r²SCAN ΔSCF on r²SCAN+rVV10 geometries gives a surface Zn atom (bonded to 3 O, and to N of the adsorbate; 1.2 Å below the adsorbate-free surface's top heavy atom) beside intact adsorbed pyridine on amorphous InGaZnO4 with 6.9 OH per nm² (coverage 0.86 per nm²) (remark: its lab check passed, but had no case like this; one small patch, and a learned potential made the glass; the surface is metastable, as it has a lower form; its calibration, in a metal, may not carry over; a bond of the surface opens) an EB(Zn 2p3/2) (adsorbate-free surface E_vac = 0, calibrated to one experimental line) of 1025.86 eV. PBEsol ΔSCF on r²SCAN+rVV10 geometries gives fluorinated wurtzite ZnO(10-10), with 11.9 F per nm² (remark: its lab check passed, but had no case like this; the surface is metastable, as it has a lower form; its calibration, in a metal, may not carry over) a zinc 2p3/2 ionisation energy (interior line, approx. 6 Å below the surface, relative to vacuum, calibrated against a single measured line) of 1027.70 eV.